Calculated properties

the gas-phase dissociative electron attachment e⁻ + ScCl3(py) → ScCl3⁻ + pyridine (py: pyridine) was studied in r2SCAN-D4//ωB97X-D3(BJ) (remark: not checked against measurements), where its thermochemical threshold at 0 K equals -0.12 eV.

Within PBE0-D3(BJ)//ωB97X-D3(BJ), the gas-phase dissociative ionization e⁻ + MnCp(CO)2(PF3) → MnCp(CO)(PF3) + CO⁺ + 2 e⁻ (remark: not checked against measurements; the double hybrid and the other functionals disagree; a ground state's spin is unsure) is found to have a thermochemical threshold at 0 K of 16.12 eV.

Within ωB97M-V//ωB97X-D3(BJ), the gas-phase dissociative ionization e⁻ + Ti(OMe)4(AsH3) → Ti(OMe)4⁺ + AsH3 + 2 e⁻ (remark: not checked against measurements) is found to have a thermochemical threshold at 0 K of 8.97 eV.

Within CCSD(T)//ωB97X-D3(BJ), the gas-phase dissociative ionization e⁻ + SiPhF2 → SiF2 + Ph⁺ + 2 e⁻ (remark: not checked against measurements) is found to have a thermochemical threshold at 0 K of 10.41 eV.

the gas-phase dissociative ionization e⁻ + Nb(NtBu)(OH) → Nb(OH)⁺ + NtBu + 2 e⁻ was studied in CCSD(T)//ωB97X-D3(BJ) (remark: not checked against measurements; a ground state's spin is unsure), where its thermochemical threshold at 0 K equals 12.12 eV.

the reaction NbCl5(py)(g) + e⁻ → NbCl4(py)(g) + Cl⁻(g) (py: pyridine) was studied in B2GP-PLYP-D3(BJ)//ωB97X-D3(BJ) (remark: not checked against measurements), where its thermochemical threshold at 0 K equals -0.41 eV.

Within CCSD(T)//ωB97X-D3(BJ), the gas-phase dissociative ionization e⁻ + VHEt3 → VHEt2 + C2H5⁺ + 2 e⁻ (remark: not checked against measurements; some of this molecule's thresholds have a large triples correction) is found to have a thermochemical threshold at 0 K of 10.05 eV.

the gas-phase ion-pair formation e⁻ + triaz → CH3CHNNNCH(CH3)2⁺ + CH3⁻ + e⁻ (parent molecule: the neutral radical of the 1,3-diisopropyltriazenido ligand) was studied in CCSD(T)//ωB97X-D3(BJ) (remark: not checked against measurements), where its thermochemical threshold at 0 K equals 9.26 eV.

Within PBE0-D3(BJ)//ωB97X-D3(BJ), the gas-phase dissociative electron attachment e⁻ + SeCl(NEt2) → Se(NEt2) + Cl⁻ (remark: not checked against measurements) is found to have a thermochemical threshold at 0 K of -0.95 eV.

Within B2GP-PLYP-D3(BJ)//ωB97X-D3(BJ), the gas-phase dissociative electron attachment e⁻ + Ru(CO)4(NCMe) → Ru(CO)3(NCMe)⁻ (rearranged) + CO (NCMe: acetonitrile) (remark: not checked against measurements) is found to have a thermochemical threshold at 0 K of 0.11 eV.

the gas-phase ion-pair formation e⁻ + Pt(MeCp)HMe2 → Pt(MeCp)Me2⁺ + H⁻ + e⁻ was studied in PBE0-D3(BJ)//ωB97X-D3(BJ) (remark: not checked against measurements), where its thermochemical threshold at 0 K equals 8.83 eV.

Within B2GP-PLYP-D3(BJ)//ωB97X-D3(BJ), the gas-phase ion-pair formation e⁻ + MnCp(CO)(PH3) → Mn(CO)(PH3)⁺ + Cp⁻ + e⁻ (remark: not checked against measurements; a ground state's spin is unsure; spin-contaminated) is found to have a thermochemical threshold at 0 K of 7.32 eV.

the gas-phase dissociative ionization e⁻ + YCl2(NMe2) → YCl(NMe2)⁺ + Cl + 2 e⁻ was studied in r2SCAN-D4//ωB97X-D3(BJ) (remark: not checked against measurements), where its thermochemical threshold at 0 K equals 11.07 eV.

the gas-phase dissociative electron attachment e⁻ + PtMe2(PMe3) → PtMe(PMe3) + CH3⁻ was studied in B2GP-PLYP-D3(BJ)//ωB97X-D3(BJ) (remark: not checked against measurements), where its thermochemical threshold at 0 K equals 2.62 eV.

Within CCSD(T)//ωB97X-D3(BJ), the gas-phase dissociative ionization e⁻ + Al(MeCp)Me2 → AlMe2 + MeCp⁺ + 2 e⁻ (remark: not checked against measurements; a ground state's spin is unsure) is found to have a thermochemical threshold at 0 K of 11.47 eV.

the gas-phase ion-pair formation e⁻ + Ir(iPr-amd)(C2H4) → Ir(C2H4)⁻ + iPr-amd⁺ (rearranged) + e⁻ (iPr-amd: N,N'-diisopropylacetamidinato) was studied in r2SCAN-D4//ωB97X-D3(BJ) (remark: not checked against measurements; a ground state's spin is unsure), where its thermochemical threshold at 0 K equals 8.63 eV.

Within ωB97M-V//ωB97X-D3(BJ), electron-impact ionization of gaseous YCl3(thf) releasing the atomic ion Cl⁺ and leaving neutral YCl2(thf), with 2 outgoing electrons (thf: tetrahydrofuran) (remark: not checked against measurements) is found to have a thermochemical threshold at 0 K of 18.72 eV.

the gas-phase dissociative ionization e⁻ + La(OH)(OEt)2 → La(OH)(OEt) + OEt⁺ (rearranged) + 2 e⁻ was studied in PBE0-D3(BJ)//ωB97X-D3(BJ) (remark: not checked against measurements), where its thermochemical threshold at 0 K equals 10.78 eV.

the gas-phase dissociative electron attachment e⁻ + PhPO3H2 → Ph + PO(OH)2⁻ (parent molecule: phenylphosphonic acid) was studied in CCSD(T)//ωB97X-D3(BJ) (remark: not checked against measurements), where its thermochemical threshold at 0 K equals 2.00 eV.

Within PBE0-D3(BJ)//ωB97X-D3(BJ), the gas-phase dissociative ionization e⁻ + SbCl2(OiPr) → SbCl2 + OiPr⁺ (rearranged) + 2 e⁻ (remark: not checked against measurements) is found to have a thermochemical threshold at 0 K of 8.69 eV.

Within PBE0-D3(BJ)//ωB97X-D3(BJ), dissociative ionization of gas-phase SiF3(hmds) via e⁻ + SiF3(hmds) → SiF3 + hmds⁺ (rearranged isomer) + 2 e⁻ (hmds: bis(trimethylsilyl)amido) (remark: not checked against measurements) is found to have a thermochemical threshold at 0 K of 10.78 eV.

Within CCSD(T)//ωB97X-D3(BJ), the gas-phase ion-pair formation e⁻ + Pt(CO)2(NCMe) → Pt(CO)(NCMe)⁻ (rearranged) + CO⁺ + e⁻ (NCMe: acetonitrile) (remark: not checked against measurements) is found to have a thermochemical threshold at 0 K of 14.04 eV.

Within PBE0-D3(BJ)//ωB97X-D3(BJ), the gas-phase dissociative ionization e⁻ + YCl2(OSiMe3) → YCl(OSiMe3) + Cl⁺ + 2 e⁻ (remark: not checked against measurements) is found to have a thermochemical threshold at 0 K of 18.19 eV.

the gas-phase dissociative ionization e⁻ + Co(CO)(NO)(NMe3) → Co(NO)(NMe3) + CO⁺ + 2 e⁻ was studied in B2GP-PLYP-D3(BJ)//ωB97X-D3(BJ) (remark: not checked against measurements), where its thermochemical threshold at 0 K equals 14.99 eV.

Within ωB97M-V//ωB97X-D3(BJ), the gas-phase dissociative ionization e⁻ + Mg(iPr)2 → Mg(iPr)⁺ + iPr + 2 e⁻ (remark: not checked against measurements) is found to have a thermochemical threshold at 0 K of 8.37 eV.

the gas-phase dissociative electron attachment e⁻ + Ge(allyl)Me3 → Ge(allyl)Me2 + CH3⁻ was studied in CCSD(T)//ωB97X-D3(BJ) (remark: not checked against measurements), where its thermochemical threshold at 0 K equals 3.40 eV.

Within PBE0-D3(BJ)//ωB97X-D3(BJ), the gas-phase ion-pair formation e⁻ + Ta(NMe2) → Ta⁻ + NMe2⁺ (rearranged) + e⁻ (remark: not checked against measurements; an atom's spin-orbit lowering may be too small) is found to have a thermochemical threshold at 0 K of 9.32 eV.

Within ωB97M-V//ωB97X-D3(BJ), the gas-phase dissociative electron attachment e⁻ + BMe2Ph → BMePh⁻ + CH3 (remark: not checked against measurements; a ground state's spin is unsure) is found to have a thermochemical threshold at 0 K of 4.03 eV.

Within CCSD(T)//ωB97X-D3(BJ), the gas-phase dissociative electron attachment e⁻ + Ta(SiH3)F4 → Ta(SiH3)F3 + F⁻ (remark: not checked against measurements) is found to have a thermochemical threshold at 0 K of 2.67 eV.

the gas-phase ion-pair formation e⁻ + HfEt(NMe2) → HfEt⁻ + NMe2⁺ (rearranged) + e⁻ was studied in CCSD(T)//ωB97X-D3(BJ) (remark: not checked against measurements; the spin-orbit correction may lower a closed shell slightly too much), where its thermochemical threshold at 0 K equals 9.75 eV.

Within CCSD(T)//ωB97X-D3(BJ), the gas-phase dissociative ionization e⁻ + SnCl2(OiPr) → SnCl(OiPr)⁺ + Cl + 2 e⁻ (remark: not checked against measurements) is found to have a thermochemical threshold at 0 K of 11.00 eV.

Within B2GP-PLYP-D3(BJ)//ωB97X-D3(BJ), the gas-phase dissociative electron attachment e⁻ + V(NtBu)Cl3 → V(NtBu)Cl2⁻ + Cl (remark: not checked against measurements) is found to have a thermochemical threshold at 0 K of 2.33 eV.